First-principles data

Cs2Sb2(O2)F10 (No. 10)
functional: BSE on r²SCAN
linear dichroism at the O 1s absorption edge: 15.44 Mb
Bethe-Salpeter exciton binding energy Eb of the first O 1s absorption peak: 5.5 eV

(NO)(PF5)(PF6) (No. 1)
functional: BSE on r²SCAN
linear dichroism at the O 1s absorption edge: 15.36 Mb
Bethe-Salpeter exciton binding energy Eb of the first O 1s absorption peak: 8.0 eV

NOF3 (No. 160)
functional: BSE on r²SCAN
linear dichroism at the O 1s absorption edge: 6.81 Mb
Bethe-Salpeter exciton binding energy Eb of the first O 1s absorption peak: 5.2 eV

SO2 (No. 44)
functional: BSE on r²SCAN
linear dichroism at the O 1s absorption edge: 9.01 Mb
Bethe-Salpeter exciton binding energy Eb of the first O 1s absorption peak: 5.6 eV

TeO2 (No. 19)
functional: BSE on r²SCAN
linear dichroism at the O 1s absorption edge: 2.04 Mb
Bethe-Salpeter exciton binding energy Eb of the first O 1s absorption peak: -0.1 eV

CsNaY3(O2)F9 (No. 1)
functional: BSE on r²SCAN
linear dichroism at the O 1s absorption edge: 17.81 Mb
Bethe-Salpeter exciton binding energy Eb of the first O 1s absorption peak: 6.2 eV

(OF2)(SF6) (P21)
functional: BSE on r²SCAN
linear dichroism at the O 1s absorption edge: 14.57 Mb
Bethe-Salpeter exciton binding energy Eb of the first O 1s absorption peak: 9.3 eV

LiBe5NOF12 (No. 1)
functional: BSE on r²SCAN
linear dichroism at the O 1s absorption edge: 15.14 Mb
Bethe-Salpeter exciton binding energy Eb of the first O 1s absorption peak: 8.2 eV

Ga4(O2)F10 (C2/m)
functional: BSE on r²SCAN
linear dichroism at the O 1s absorption edge: 15.03 Mb
Bethe-Salpeter exciton binding energy Eb of the first O 1s absorption peak: 5.0 eV

WOF4 (No. 87)
functional: BSE on r²SCAN
linear dichroism at the O 1s absorption edge: 6.27 Mb
Bethe-Salpeter exciton binding energy Eb of the first O 1s absorption peak: 4.7 eV

Bi2O2Te (No. 139)
functional: BSE on r²SCAN
linear dichroism at the O 1s absorption edge: 0.28 Mb
Bethe-Salpeter exciton binding energy Eb of the first O 1s absorption peak: -1.6 eV

hexagonal Li2O2 (No. 194)
functional: BSE on r²SCAN
linear dichroism at the O 1s absorption edge: 17.00 Mb
Bethe-Salpeter exciton binding energy Eb of the first O 1s absorption peak: 5.1 eV

Ca4(O2)F6 (No. 65)
functional: BSE on r²SCAN
linear dichroism at the O 1s absorption edge: 16.18 Mb
Bethe-Salpeter exciton binding energy Eb of the first O 1s absorption peak: 5.9 eV

BiNOF6 (P-1)
functional: BSE on r²SCAN
linear dichroism at the O 1s absorption edge: 15.21 Mb
Bethe-Salpeter exciton binding energy Eb of the first O 1s absorption peak: 7.0 eV

OF2 (No. 41)
functional: BSE on r²SCAN
linear dichroism at the O 1s absorption edge: 18.18 Mb
Bethe-Salpeter exciton binding energy Eb of the first O 1s absorption peak: 8.6 eV

SiNOF5 (P1)
functional: BSE on r²SCAN
linear dichroism at the O 1s absorption edge: 15.33 Mb
Bethe-Salpeter exciton binding energy Eb of the first O 1s absorption peak: 7.6 eV

(NO)(PF6) (No. 198)
functional: BSE on r²SCAN
linear dichroism at the O 1s absorption edge: 0.00 Mb
Bethe-Salpeter exciton binding energy Eb of the first O 1s absorption peak: 8.6 eV

NdBiOS2 (No. 129)
functional: BSE on r²SCAN
linear dichroism at the O 1s absorption edge: 0.88 Mb
Bethe-Salpeter exciton binding energy Eb of the first O 1s absorption peak: -2.1 eV

Hf7ZrO16 (No. 1)
functional: BSE on r²SCAN
linear dichroism at the O 1s absorption edge: 2.73 Mb
Bethe-Salpeter exciton binding energy Eb of the first O 1s absorption peak: 0.6 eV

Hf7SiO16 (No. 1)
functional: BSE on r²SCAN
linear dichroism at the O 1s absorption edge: 3.18 Mb
Bethe-Salpeter exciton binding energy Eb of the first O 1s absorption peak: 0.9 eV

SbNOF6 (I213)
functional: BSE on r²SCAN
linear dichroism at the O 1s absorption edge: 0.00 Mb
Bethe-Salpeter exciton binding energy Eb of the first O 1s absorption peak: 8.4 eV

Bi2OF4 (No. 11)
functional: BSE on r²SCAN
linear dichroism at the O 1s absorption edge: 3.48 Mb
Bethe-Salpeter exciton binding energy Eb of the first O 1s absorption peak: 0.9 eV

CaBi2Ta2O9 (C2/m)
functional: BSE on r²SCAN
linear dichroism at the O 1s absorption edge: 1.25 Mb
Bethe-Salpeter exciton binding energy Eb of the first O 1s absorption peak: -0.4 eV

Mg3Nb6O11 (No. 164)
functional: BSE on r²SCAN
linear dichroism at the O 1s absorption edge: 0.41 Mb
Bethe-Salpeter exciton binding energy Eb of the first O 1s absorption peak: 0.8 eV

Ta2O5 (No. 5)
functional: BSE on r²SCAN
linear dichroism at the O 1s absorption edge: 1.69 Mb
Bethe-Salpeter exciton binding energy Eb of the first O 1s absorption peak: 0.6 eV

RuNOF3 (No. 41)
functional: BSE on r²SCAN
linear dichroism at the O 1s absorption edge: 10.60 Mb
Bethe-Salpeter exciton binding energy Eb of the first O 1s absorption peak: 3.3 eV